With PET-OMat-S+D3(BJ) (machine-learned potential), we obtain for orthorhombic Hg4SSeTe2 [Fmm2, No. 42] a volume of 31 Å³/atom. With r2SCAN+rVV10, we obtain for monoclinic IrMnO4 [P2/m, No. 10] (+2% biaxial strain in the (100) plane) (remark: doubtful) a density of states within about 0.2 eV of the Fermi level of 0.317 states/eV per atom, a spin polarisation near the Fermi level of 83.26 %, a largest spin moment on one atom of 2.912 μB, an energy relative to the unstrained cell of 9.737 meV/atom and a mean in-plane stress, positive in tension of 6.900 GPa. With r2SCAN, we obtain for hexagonal Co13Ti3 [P-6m2, No. 187] (at 16 GPa) (remark: doubtful) a net magnetic moment of 1.0 μB/atom. With HSE06, we obtain for Ga2Sb2Te5Se [P1] a calculated smallest direct gap of 1.560 eV. Calculations on TiRu4Al3 [Fmmm] with PBEsol (remark: doubtful: it relaxed to a cell whose proportions differ from the given one's by over 8%) yield a volume of 13 Å³/atom. In experiments on unstrained Al4SiO8 (mullite, Pbam), the band gap is 7.7 eV (single crystal, electron energy loss). Calculations on monoclinic Al4SiO8 [C2/m, No. 12] (-3.6% biaxial strain in the (001) plane, other dimensions held) with HSE06 yield a calculated smallest direct gap of 7.509 eV, an energy relative to the unstrained cell of 40.92 meV/atom and a mean in-plane stress, positive in tension of -19.34 GPa. Calculations on TiTe3 [P4/mmm] (+2% biaxial strain in the (110) plane, other dimensions held) with HSE06 yield a net magnetic moment of 0.4 μB/atom. With optB88-vdW, we obtain for hexagonal Nb3Se4 [P63/m, No. 176] (remark: doubtful: it includes the strain energy of another functional's geometry) a formation energy of -0.9 eV/atom.